First-principles data

## C on S's site in free-standing monolayer 1T-SnS2
rev-vdW-DF2 results
remark: a lower bound, as the guest's own compounds aren't counted; not checked against measurements
formation energy in the neutral charge state in the Sn-rich limit, with C referenced to graphite: 4.02 eV
formation energy in the neutral charge state in the S-rich limit, with C referenced to graphite: 4.58 eV

## aqueous-phase scission of the gallium–oxygen bond in Ga(OH)2(H2O)-OGa(OH)2(H2O) (a molecular model for Ga2O3) by HCl, 3 further explicit waters, etchant at 1 mol/L, its parts already together, a path on which the metal first binds the new group
PBE0-D3(BJ)/SMD//B3LYP-D4 results
remark: this method missed its lab check; includes the metal's uptake of water; the metal may hold too few waters; forms with a further bridge, which can be much lower, were left out
ΔG_RC relative to isolated reactants (T = 25 °C): -32.3 kJ mol⁻¹
G(TS1) − G(separated reactants) for Ga–Cl formation at 25 °C: -9.8 kJ mol⁻¹
Gibbs free energy of the intermediate (bond intact, new non-water ligand on the metal) relative to the separated reactants at 25 °C: -49.4 kJ mol⁻¹
Gibbs free energy change ΔG on going from the separated reactants to the second TS (Ga–O scission) at 25 °C: -17.7 kJ mol⁻¹
Gibbs free energy change from the separated reactants to the product complex at 25 °C: -34.7 kJ mol⁻¹

## H-covered diamond(111), reaction H(g) + H* → H2(g) (abstraction by a radical) at a surface C atom, 0.88 nm² cell
transition-state theory on HSE06-D3(BJ)//r²SCAN+rVV10 results
remark: r2SCAN+rVV10 missed its lab check on barriers
decadic logarithm of the rate per available site in 1/s, from the gas phase over the barrier, at 1 Torr and 700 °C: 5.1
decadic logarithm of the rate per available site in 1/s, from the gas phase over the barrier, at 1 Torr and 900 °C: 5.2
decadic logarithm of the rate per available site in 1/s, from the gas phase over the barrier, at 1 Torr and 1100 °C: 5.3

## bare Mo(110), C atom (bonded to 3 H and C) of intact adsorbed Si(nPr)Cl3, coverage 0.89 per nm²
r²SCAN ΔSCF on r²SCAN+rVV10 geometries results
remark: not checked against measurements; at best metastable, as a reacted form is lower
core-level C 1s binding-energy shift (relative to C bonded to 3 H and C in gaseous Si(nPr)Cl3, after adding the adsorbate-free surface's work function): -1.27 eV
initial-state part of the C 1s shift (relative to C bonded to 3 H and C in gaseous Si(nPr)Cl3, after adding the adsorbate-free surface's work function): 0.66 eV
final-state (screening) part of the C 1s shift (relative to C bonded to 3 H and C in gaseous Si(nPr)Cl3, after adding the adsorbate-free surface's work function): -1.93 eV

## alpha-GaN, Be_Ga, charge -1, atom: Ga with 4 N at 1.93 to 1.98 Å, 3.1 Å from the defect
r²SCAN ΔSCF results
remark: such values missed their lab check, which had only other elements
Ga 2p binding energy shift with respect to the pristine bulk: -0.46 eV
Ga 2p initial-state CLS vs. defect-free bulk: -0.46 eV
core-hole screening component of the gallium 2p XPS chemical shift vs. the defect-free crystal: 0.00 eV

## a-InGaZnO4 with OH coverage of 6.9 nm⁻², surface O atom (bonded to H and Ga, and to W of the adsorbate; donating an H bond to O; 1.4 Å below the adsorbate-free surface's top heavy atom) beside the adsorbed product of the step O-WF5* + H2O → O-WF4(OH)* + HF (earlier: WF6 binds at O-H and loses F as HF), coverage 0.86 per nm²
HSE06 ΔSCF on r²SCAN+rVV10 geometries results
remark: its lab check passed, but had no case like this; one small patch, and a learned potential made the glass; the surface is metastable, as it has a lower form; the product may have lower forms
O 1s core-level binding energy (CLBE, from the surface's pre-adsorption vacuum level, aligned to one measured peak): 537.10 eV
ΔBE(O 1s) vs. the substrate peak: 2.57 eV

## Ti-site co-substituted SrTiO3 perovskite (1 Sc + 1 Nb, 4-f.u. cell), lowest arrangement found, stress-free, space group P1
HSE06 on r²SCAN+rVV10 geometries results
remark: not checked against measurements
calculated bandgap energy: 3.78 eV

## gaseous tricarbonyl(methylcyclopentadienyl)manganese (Mn(MeCp)(CO)3), Mn atom (bonded to 8 C), isolated molecule
PBEsol ΔSCF on r²SCAN+rVV10 geometries results
remark: its lab check passed, but lacked some of these elements; its calibration, in a metal, may not carry over; less sure for a transition metal in a compound
Mn 2p3/2 CEBE (vs. vacuum, calibrated to one measured line): 646.18 eV